DFT results

According to DFT (r2SCAN), LaInGa₂ [P4/mmm] has an electrons per atom (filled shells, La 5d) of 2.5, a band centre from the Fermi level (filled shells, La 5d) of -2.23 eV, an electrons per atom (filled shells, La 4f) of 0.1, a band centre from the Fermi level (filled shells, La 4f) of -1.31 eV, an electrons per atom (filled shells, In 5s) of 1.1 and a band centre from the Fermi level (filled shells, In 5s) of -5.12 eV.

At the DFT (r2SCAN) level, Y3Pt2 [P-3m1] shows an energy of formation of -1.1 eV/atom.

According to DFT (r2SCAN), Pd₁₄CuAg [Amm2] has an electrons per atom (filled shells, Pd 4d) of 9.3, a band centre from the Fermi level (filled shells, Pd 4d) of -2.50 eV, an electrons per atom (filled shells, Cu 3d) of 9.8, a band centre from the Fermi level (filled shells, Cu 3d) of -1.82 eV, an electrons per atom (filled shells, Ag 4d) of 9.8 and a band centre from the Fermi level (filled shells, Ag 4d) of -4.29 eV.

According to r2SCAN+rVV10, Sr₂HgAs₂ [Cmc2₁] has an energy above hull of 0.0 meV/atom, a cohesive energy of 3.22 eV/atom, a density of 6.15 g/cm³ and a formation energy with spin-orbit coupling of -1.087 eV/atom.

At the r2SCAN+rVV10 level, CsAgTe2 [C2/m] shows an electrons per atom (filled shells, Te 5p) of 4.6 and a band centre from the valence band top (filled shells, Te 5p) of -2.57 eV.

According to r2SCAN+rVV10, TlYGeTe₃ [P2₁/m] has an electrons per atom (filled shells, Ge 4p) of 2.3, an electrons per atom (filled shells, Te 5s) of 1.7, a band centre from the valence band top (filled shells, Te 5s) of -10.77 eV, an electrons per atom (filled shells, Te 5p) of 4.4 and a band centre from the valence band top (filled shells, Te 5p) of -2.16 eV.

According to DFT (r2SCAN), Y₂ZnIn₂ [C2/m] has a shear modulus of 41.8 GPa, a Young's modulus of 104 GPa, a Poisson ratio of 0.24, a density of 6.35 g/cm³, a hydrostatic bulk modulus of 67.5 GPa and a universal anisotropy index of 0.25.

At the r2SCAN+rVV10 level, Ag3RuCl7 [Cm] shows an energy of formation of -0.7 eV/atom.